crystal	symmetry	system	method	remark	specific surface energy [J/m2]
Sr2PdO4	Pbam	(010) surface, 14.6 Å film	r2SCAN+D3(BJ)-ATM	-	1.74
(11$\bar{2}$0)-oriented CsTlZn$_2$Sb$_2$ surface	P$\bar{3}$m1	11.3 Å slab	PBEsol	-	0.39
(100)-oriented La$_2$Cu$_2$O$_5$ surface	C2/m	18.3 Å slab	OFR2	doubtful: it includes the strain energy of another functional's geometry	0.62
(110)-oriented TaPt$_8$ surface	I4/mmm	17.7 Å slab	EAM (force field)	-	1.97
(11$\bar{2}$0)-oriented LaScSe$_2$ surface	R$\bar{3}$m	15.9 Å slab	LDA	doubtful: it includes the strain energy of another functional's geometry	1.05
(10$\bar{1}$0)-oriented Zr$_6$ZnSb$_2$ surface	P$\bar{6}$2m	6.6 Å slab	r2SCAN+SOC	doubtful: it includes the strain energy of another functional's geometry	1.70
(11$\bar{2}$0)-oriented CrMo$_3$C$_2$N$_2$ surface	P3m1	4.2 Å slab	HSE03	doubtful: it includes the strain energy of another functional's geometry	3.11
TiIrCuAl	F-43m	(110) surface, 10.7 Å film	r2SCAN+D3(BJ)-ATM	-	2.13
(11$\bar{2}$0)-oriented La$_2$PAs surface	R$\bar{3}$m	4.3 Å slab	vdW-DF-C09	doubtful: it includes the strain energy of another functional's geometry	1.19
NpCl4	I41/amd	(110) surface, 14.5 Å film	SevenNet-0 (machine-learned potential)	-	0.06
(001)-oriented CoRuP$_2$ surface	P2$_1$/m	5.8 Å slab	PBEsol	-	1.94
(010)-oriented TaVWSi$_6$ surface	Fmm2	4.0 Å slab	PBEsol	-	2.41